DFT results

| Compound | Space group | Case | Functional | Electron work function [eV] |
|---|---|---|---|---|
| SrMgZn | - | film with its surfaces parallel to the (001) planes, roughly 8 angstroms thick, using the ordered phase's crystallographic axes | N12-SX | 2.05 |
| Y2Al3Si2 | C2/m | (100) surface, 19.8 Å film | r2SCAN meta-GGA | 3.68 |